## low-density a-InGaZnO4 (ρ = 5.24 g/cm³), Zn atom (bonded to 4 O; to 5 O without the defect; 2.60 Å from the defect) at interstitial H (charge -1; as a hydroxyl; nearest metals In at 2.6 Å, Zn at 2.6 Å, Ga at 3.0 Å, Ga at 3.0 Å and Ga at 3.1 Å)
HSE06 on r²SCAN geometries results
remark: such values missed their lab check; a learned potential made the glass; metals trap two of the electrons, and in HSE06 such forms are almost never as stable as charge +1
⁶⁷Zn quadrupolar coupling constant C_Q: 11.2 MHz